{"compound": "pair of neutral Li and Nb atoms in vacuum", "system": "lowest state found, referenced to the free atoms", "method": "scalar-relativistic r2SCAN", "remark": "not checked against measurements", "V(r = 1.4 Å) [eV]": 5.954, "V(r = 1.5 Å) [eV]": 3.919, "V(r = 1.6 Å) [eV]": 2.463, "V(r = 1.8 Å) [eV]": 0.699, "V(r = 2 Å) [eV]": -0.210, "V(r = 2.2 Å) [eV]": -0.660}
{"compound": "pair of neutral Mn and Cs atoms in vacuum", "system": "lowest state found, referenced to the free atoms", "method": "scalar-relativistic PBE0", "remark": "not checked against measurements", "V(r = 0.3 Å) [eV]": 8501.6, "V(r = 0.35 Å) [eV]": 5748.9, "V(r = 0.4 Å) [eV]": 4038.7, "V(r = 0.45 Å) [eV]": 2897.7, "V(r = 0.5 Å) [eV]": 2077.8, "V(r = 0.6 Å) [eV]": 1120.4}
{"compound": "pair of neutral Ag and Hf atoms in vacuum", "system": "lowest state found, referenced to the free atoms", "method": "scalar-relativistic ωB97M-V", "remark": "not checked against measurements", "V(r = 0.4 Å) [eV]": 7617.3, "V(r = 0.45 Å) [eV]": 5269.4, "V(r = 0.5 Å) [eV]": 3706.8, "V(r = 0.6 Å) [eV]": 1983.1, "V(r = 0.7 Å) [eV]": 1130.2, "V(r = 0.8 Å) [eV]": 658.2}
{"compound": "pair of neutral F and Mn atoms in vacuum", "system": "lowest state found, referenced to the free atoms", "method": "scalar-relativistic Hartree-Fock", "remark": "not checked against measurements", "V(r = 0.4 Å) [eV]": 936.6, "V(r = 0.45 Å) [eV]": 657.9, "V(r = 0.5 Å) [eV]": 464.7, "V(r = 0.6 Å) [eV]": 243.9, "V(r = 0.7 Å) [eV]": 138.3, "V(r = 0.8 Å) [eV]": 84.62}
{"compound": "pair of neutral Cs and La atoms in vacuum", "system": "lowest state found, referenced to the free atoms", "method": "scalar-relativistic CCSD(T)", "remark": "not checked against measurements", "V(r = 2.6 Å) [eV]": 1.355, "V(r = 3 Å) [eV]": 0.021, "V(r = 3.25 Å) [eV]": -0.259}
{"compound": "pair of neutral Ne and Cl atoms in vacuum", "system": "lowest state found, referenced to the free atoms", "method": "scalar-relativistic ωB97M-V", "remark": "not checked against measurements", "V(r = 0.125 Å) [eV]": 8774.4, "V(r = 0.15 Å) [eV]": 6470.6, "V(r = 0.2 Å) [eV]": 3814.0, "V(r = 0.25 Å) [eV]": 2399.5, "V(r = 0.3 Å) [eV]": 1595.1, "V(r = 0.35 Å) [eV]": 1117.2}
{"compound": "pair of neutral Ar and Bi atoms in vacuum", "system": "lowest state found, referenced to the free atoms", "method": "scalar-relativistic LDA", "remark": "not checked against measurements; lacks spin-orbit coupling, which matters here", "V(r = 1 Å) [eV]": 189.5, "V(r = 1.1 Å) [eV]": 128.7, "V(r = 1.2 Å) [eV]": 88.44, "V(r = 1.3 Å) [eV]": 61.00, "V(r = 1.4 Å) [eV]": 42.07, "V(r = 1.5 Å) [eV]": 28.99}
{"compound": "an isolated pair of neutral Cd and La atoms", "system": "lowest electronic state found, relative to the separate atoms", "method": "scalar-relativistic r2SCAN", "remark": "not checked against measurements", "V(r = 0.8 Å) [eV]": 727.2, "V(r = 0.9 Å) [eV]": 455.3, "V(r = 1 Å) [eV]": 285.5}
{"compound": "pair of neutral He and Hf atoms in vacuum", "system": "lowest state found, referenced to the free atoms", "method": "scalar-relativistic CCSD(T)", "remark": "not checked against measurements; lacks spin-orbit coupling, which matters here", "V(r = 2 Å) [eV]": 0.534, "V(r = 2.2 Å) [eV]": 0.401, "V(r = 2.4 Å) [eV]": 0.317, "V(r = 2.6 Å) [eV]": 0.252, "V(r = 2.8 Å) [eV]": 0.169, "V(r = 3 Å) [eV]": 0.109}
{"compound": "pair of neutral Ga and Cs atoms in vacuum", "system": "lowest state found, referenced to the free atoms", "method": "scalar-relativistic Hartree-Fock", "remark": "not checked against measurements", "V(r = 0.7 Å) [eV]": 817.1, "V(r = 0.8 Å) [eV]": 497.7, "V(r = 0.9 Å) [eV]": 306.8, "V(r = 1 Å) [eV]": 195.6, "V(r = 1.1 Å) [eV]": 129.6, "V(r = 1.2 Å) [eV]": 88.75}
{"compound": "an isolated pair of neutral Rh and Hg atoms", "system": "lowest electronic state found, relative to the separate atoms", "method": "scalar-relativistic r2SCAN", "remark": "not checked against measurements", "V(r = 0.9 Å) [eV]": 454.5, "V(r = 1 Å) [eV]": 284.9, "V(r = 1.1 Å) [eV]": 183.6, "V(r = 1.2 Å) [eV]": 119.6, "V(r = 1.3 Å) [eV]": 78.33, "V(r = 1.4 Å) [eV]": 51.17}
{"compound": "pair of neutral Cr and In atoms in vacuum", "system": "lowest state found, referenced to the free atoms", "method": "scalar-relativistic LDA", "remark": "not checked against measurements", "V(r = 0.25 Å) [eV]": 11858.4, "V(r = 0.3 Å) [eV]": 7616.5, "V(r = 0.35 Å) [eV]": 5123.9, "V(r = 0.4 Å) [eV]": 3576.8, "V(r = 0.45 Å) [eV]": 2580.6, "V(r = 0.5 Å) [eV]": 1910.6}